Calculated properties

- LiSrRhH₆ in F4̄3m: r2SCAN highest NQR line (H) 0.057 MHz
- Ba4Re6O19 in I23: r2SCAN states at the Fermi level 0.34 per eV per atom
- VWMo in Amm2: r2SCAN energy of formation -0.1 eV per atom
- Sr₂PtBr₈ in C2/m: r2SCAN+rVV10 energy above hull 71 meV/atom, cohesive energy 3.40 eV/atom, density 4.53 g/cm³, formation energy with spin-orbit coupling -1.407 eV/atom
- La₃NSe₂ in C2/c: HSE06 computed band gap 0.0 eV
- Ag₇AlF₁₂ in P1̄: r2SCAN energy of formation -1.8 eV per atom
- Cs2SrU2O7 in I4/mmm: r2SCAN+U quadrupole coupling size (Sr) 4.19 MHz, highest NQR line (Sr) 0.699 MHz
- RbMnW₂O₈ in C2/m: r2SCAN+U nearest neighbours (W–O) 1.74 Å, nearest neighbours (Mn–O) 1.91 Å, nearest neighbours (Rb–O) 2.99 Å
- Pt₂Ag in P3̄m1: r2SCAN shear modulus 59.9 GPa, Young's modulus 164 GPa, Poisson ratio 0.37, density 17.5 g/cm³, hydrostatic bulk modulus 206 GPa, universal anisotropy index 1.9
- monoclinic zirconium(IV) oxide in P2₁/c: r2SCAN shifted to the HSE06 gap onset of direct absorption at 1 per μm 5.28 eV, computed onset above band gap 0.06 eV, onset of direct absorption at 10 per μm 6.05 eV, direct absorption at 589 nm 0.00 per μm, efficiency of an ideal solar cell 0.5 μm thick by direct absorption 0.0 %
- RhPtAgIn in F4̄3m: r2SCAN nearest neighbours (Pt–Ag) 2.77 Å, nearest neighbours (Rh–Ag) 2.77 Å, nearest neighbours (Rh–In) 2.77 Å
- C₆H₄AgN₃O₃ in P1̄: r2SCAN+rVV10 electron mass (at 18° from the normal to the bc plane) 2.1 m_e, electron mass (at 20° from b) 3.3 m_e, electron mass (at 8° from the normal to the ab plane) 9.3 m_e
- Hf2Pd3Au4 in C2/m: r2SCAN mean Bader basin volume (Hf) 12.5 Å³, mean Bader basin volume (Pd) 16.9 Å³, mean Bader basin volume (Au) 19.1 Å³
- NaTiCl₂F₂ in C2/c: r2SCAN+U mean Bader basin volume (Na) 8.9 Å³, mean Bader basin volume (Ti) 9.2 Å³, mean Bader basin volume (Cl) 30.8 Å³, mean Bader basin volume (F) 16.6 Å³
- Sr₂BiAlS₅ in Cmc2₁: r2SCAN shifted to the HSE06 gap + SOC computed onset above band gap 0.17 eV, onset of direct absorption at 10 per μm 2.70 eV, direct absorption at 589 nm 0.00 per μm, efficiency of an ideal solar cell 0.5 μm thick by direct absorption 12.5 %
- C₂H₄N₅NaO₆ in C2/c: r2SCAN+rVV10 mean electron mass 8.30 electron masses
- USn₂Cl₈ in C2/m: r2SCAN+rVV10 computed least direct gap 1.06 eV, computed band gap with spin-orbit coupling 0.89 eV
- Sr₂Au₄Zn₂Ga in I4/mmm: r2SCAN interband ε2 (3 eV) 9.0, interband ε2 (5 eV) 4.1
- Mn₂Ni₅Ge in Pbam: r2SCAN plasma frequency 3.83 eV, rms Fermi velocity 4.14 ×10⁵ m/s, resistivity times mean free path 17.1 ×10⁻¹⁶ Ω m², lowest plasma frequency 3.49 eV, highest plasma frequency 4.24 eV, resistivity times mean free path along best axis 12.8 ×10⁻¹⁶ Ω m²
- BaAsTeO₆ in P312: r2SCAN volume 15 Å³ per atom
- K₂PuCl₅ in Pnma: HSE06 computed least direct gap 3.43 eV
- MgFe₂Rh₄Al in P4/mmm: r2SCAN mean Bader basin volume (Mg) 4.8 Å³, mean Bader basin volume (Fe) 10.6 Å³, mean Bader basin volume (Rh) 19.3 Å³, mean Bader basin volume (Al) 5.5 Å³
- MgVF₆ in P1̄: r2SCAN+U mean electron mass 21.00 electron masses
- BaPd(IO₃)₄ in P1: r2SCAN energy of formation -0.7 eV per atom